DFT results

Within transition-state theory on ωB97M-V//r²SCAN+rVV10, the reaction Si2H6(g) + H* → Si2H5* + H2(g) (exchange with a surface group; the molecule's Si atom gives one of its own H atoms to the leaving group, and takes the surface's) at a surface Si atom on hydrogen-passivated silicon (001) surface with 2×1 periodicity (cell cross-section 2.36 nm² parallel to the surface) (remark: not checked against measurements) is found to have a log₁₀ of the rate of crossing the barrier from the gas, per free site, in s⁻¹, at p = 1 Torr and T = 400 °C of -10.3, a log₁₀ of the rate of crossing the barrier from the gas, per free site, in s⁻¹, at p = 1 Torr and T = 600 °C of -7.1, a log₁₀ of the rate of crossing the barrier from the gas, per free site, in s⁻¹, at p = 1 Torr and T = 800 °C of -5.0, a log₁₀ of the rate of crossing the barrier from the gas, per free site, in s⁻¹, at p = 1 Torr and T = 1000 °C of -3.5, a log k (base 10, s⁻¹) referenced to the adsorbed state, T = 400 °C of -3.0 and a log k (base 10, s⁻¹) referenced to the adsorbed state, T = 600 °C of 0.9. Within transition-state theory on rev-vdW-DF2//r²SCAN+rVV10, the reaction O-SiCl3* + H → O-SiCl2* + HCl (ligand's removal by a hydrogen atom; following O-H* + SiCl4 → O-SiCl3* + HCl; the grafted Si is bonded to one O of the surface) on α-cristobalite SiO2(101) with 4.9 single silanols per nm² (1.63 nm² cell) (remark: not checked against measurements) is found to have a log₁₀ of the rate of crossing the barrier from the gas, per free site, in s⁻¹, at p = 1 Torr and T = 100 °C of 0.9, a log₁₀ of the rate of crossing the barrier from the gas, per free site, in s⁻¹, at p = 1 Torr and T = 200 °C of 1.9, a log₁₀ of the rate of crossing the barrier from the gas, per free site, in s⁻¹, at p = 1 Torr and T = 300 °C of 2.5 and a log₁₀ of the rate of crossing the barrier from the gas, per free site, in s⁻¹, at p = 1 Torr and T = 400 °C of 3.0.